DFT results

We ran HSE06 on Si on Hf's site next to interstitial Cu in monoclinic HfO2 (P21/c) (charge +2, spin 1/2, about C1 symmetry, nucleus: Cu with 5 O at 1.91 to 2.24 Å, 1 Si at 2.52 Å and 1 Hf at 2.74 Å, part of the defect and with the most spin) (remark: transition-metal guests' couplings missed their lab check; the orbital term is left out, and may be large) and found that its dipolar ⁶³Cu hyperfine coupling A_dip (A∥ = A_iso + 2A_dip) is -268 MHz.
When Ge incorporated on the Si sublattice neighboring a Cu interstitial in low quartz (SiO2) (charge 0, spin 1/2, about C1 symmetry, nucleus: Cu with 2 O at 1.93 to 1.98 Å and 1 Ge at 2.33 Å, part of the defect and with the most spin) is calculated with DD-PBE0 on HSE06 geometries (remark: transition-metal guests' couplings missed their lab check; this charge is never the stable one; the orbital term is left out, and may be large), the dipolar ⁶³Cu hyperfine coupling A_dip (A∥ = A_iso + 2A_dip) is -92.8 MHz.